First-principles data

PBEsol gives Hg2CdMgS4 [P-4m2] a volume of 25 Å³ per atom. rVV10 gives VMo3Se8 [Pmm2] a density of states N(E) averaged over approximately EF ± 0.4 eV of 0.384 states/eV per atom.